First-principles data

[r2SCAN] V3PtN in Pmmm: energy of formation = -0.85 eV/atom
[r2SCAN] Zr4Fe3Rh in Pmmm: energy of formation = -0.24 eV/atom
[r2SCAN+rVV10] TlAgYCl5 in C2/c: energy of formation = -1.80 eV/atom
[r2SCAN] V6ZnAl in Amm2: energy of formation = -0.14 eV/atom
[r2SCAN] YMgZr2N in P4/mmm: energy of formation = -0.78 eV/atom
[r2SCAN+rVV10] (NO2)RhF6 in P2/m: energy of formation = -1.22 eV/atom
[r2SCAN+rVV10] LiHgUCl6 in P312: energy of formation = -1.74 eV/atom
[r2SCAN] YbPdGe2 in Immm: energy of formation = -0.71 eV/atom